Task: estimate the r2SCAN+U result for tetragonal TiOF (space group #92).
Answer: nearest neighbours (Ti–O) 1.84 Å and nearest neighbours (Ti–F) 2.12 Å

Q: What does r2SCAN give for cubic Sc-Mn-Pd-Pt compound ScMnPdPt (space group #216)?
A: The nearest neighbours (Mn–Pd) is 2.77 Å, the nearest neighbours (Mn–Pt) is 2.77 Å and the nearest neighbours (Sc–Pd) is 2.77 Å.

Task: estimate the r2SCAN+rVV10 result for monoclinic TlMnNbTe3 (thallium manganese niobium telluride) (space group #11).
Answer: nearest neighbours (Mn–Te) 2.65 Å, nearest neighbours (Nb–Te) 2.84 Å and nearest neighbours (Tl–Te) 3.34 Å

Task: estimate the r2SCAN result for rhombohedral Gd2Fe17C3 (gadolinium iron carbide) (space group #166).
Answer: nearest neighbours (Fe–C) 1.89 Å, nearest neighbours (Fe–Fe) 2.40 Å and nearest neighbours (Gd–C) 2.52 Å

Task: estimate the r2SCAN result for K2TlNpO5 (space group Immm).
Answer: nearest neighbours (Np–O) 1.95 Å, nearest neighbours (K–O) 2.65 Å and nearest neighbours (Tl–O) 3.13 Å

Q: What does r2SCAN give for cubic Gd3In5O12 (gadolinium indium oxide) (space group #230)?
A: The nearest neighbours (In–O) is 2.04 Å and the nearest neighbours (Gd–O) is 2.45 Å.

Task: estimate the r2SCAN result for orthorhombic Ba-Ag-Sn compound Ba3Ag2Sn3 (space group #63).
Answer: nearest neighbours (Sn–Sn) 2.81 Å, nearest neighbours (Ag–Sn) 2.87 Å, nearest neighbours (Ba–Ag) 3.56 Å and nearest neighbours (Ba–Sn) 3.56 Å

Task: estimate the r2SCAN result for Zr2Au6Al (space group C2/m).
Answer: nearest neighbours (Au–Al) 2.84 Å and nearest neighbours (Zr–Au) 2.85 Å

Task: estimate the r2SCAN+U+rVV10 result for triclinic RbKCo2Br8 (rubidium potassium cobalt bromide) (space group #1).
Answer: nearest neighbours (Co–Br) 2.31 Å, nearest neighbours (K–Br) 3.27 Å and nearest neighbours (Rb–Br) 3.55 Å

Task: estimate the r2SCAN result for monoclinic Dy2(SO3)2(SO4)·2H2O (space group #15).
Answer: nearest neighbours (H–O) 0.97 Å, nearest neighbours (S–O) 1.47 Å and nearest neighbours (Dy–O) 2.29 Å

Task: estimate the r2SCAN result for LiIO3 (space group P42/n).
Answer: nearest neighbours (I–O) 1.81 Å and nearest neighbours (Li–O) 1.92 Å

Q: What does r2SCAN give for Nb6NiRu (space group I4/mmm)?
A: The nearest neighbours (Nb–Ni) is 2.76 Å, the nearest neighbours (Nb–Ru) is 2.76 Å and the nearest neighbours (Nb–Nb) is 2.81 Å.

Task: estimate the r2SCAN result for orthorhombic La-Pt-Ga-Al compound LaPtGa2Al (space group #44).
Answer: nearest neighbours (Pt–Al) 2.48 Å, nearest neighbours (Pt–Ga) 2.50 Å and nearest neighbours (La–Ga) 3.21 Å

Q: What does r2SCAN give for cubic Pd6Ga2B (palladium gallium boride) (space group #225)?
A: The nearest neighbours (Pd–B) is 2.04 Å and the nearest neighbours (Pd–Ga) is 2.83 Å.

Q: What does r2SCAN give for monoclinic Ba-Au-In compound Ba3AuIn2 (space group #15)?
A: The nearest neighbours (Au–In) is 2.88 Å and the nearest neighbours (Ba–Au) is 3.40 Å.

Task: estimate the r2SCAN+U result for 1T-Li2MnO2.
Answer: nearest neighbours (Li–O) 1.94 Å and nearest neighbours (Mn–O) 2.25 Å

Q: What does r2SCAN give for monoclinic Ba2EuNpO6 (barium europium neptunium oxide) (space group #14)?
A: The nearest neighbours (Np–O) is 2.10 Å, the nearest neighbours (Eu–O) is 2.36 Å and the nearest neighbours (Ba–O) is 2.68 Å.

Q: What does r2SCAN give for orthorhombic LaRh2Si (lanthanum rhodium silicide) (space group #63)?
A: The nearest neighbours (Rh–Si) is 2.37 Å and the nearest neighbours (La–Rh) is 3.02 Å.

Task: estimate the r2SCAN+rVV10 result for monoclinic RbHBrCl (space group #8).
Answer: nearest neighbours (H–Cl) 1.40 Å, nearest neighbours (H–Br) 1.94 Å and nearest neighbours (Rb–Cl) 3.31 Å

Q: What does r2SCAN+U give for triclinic Li5Ni3Sn2O10 (lithium nickel tin oxide) (space group #2)?
A: The nearest neighbours (Ni–O) is 1.94 Å, the nearest neighbours (Li–O) is 1.97 Å and the nearest neighbours (Sn–O) is 2.01 Å.

Task: estimate the r2SCAN result for orthorhombic Eu-Au compound EuAu3 (space group #63).
Answer: nearest neighbours (Au–Au) 2.75 Å and nearest neighbours (Eu–Au) 3.12 Å

Q: What does r2SCAN give for monoclinic Cu2HfTe2S (space group #12)?
A: The nearest neighbours (Cu–S) is 2.31 Å, the nearest neighbours (Hf–S) is 2.38 Å and the nearest neighbours (Cu–Te) is 2.56 Å.

Task: estimate the r2SCAN result for LaYPdGa (space group Amm2).
Answer: nearest neighbours (Pd–Ga) 2.66 Å, nearest neighbours (La–Pd) 2.84 Å and nearest neighbours (Y–Ga) 3.00 Å

Task: estimate the r2SCAN+rVV10 result for K2YbI4 (space group I4/mmm).
Answer: nearest neighbours (Yb–I) 3.00 Å and nearest neighbours (K–I) 3.39 Å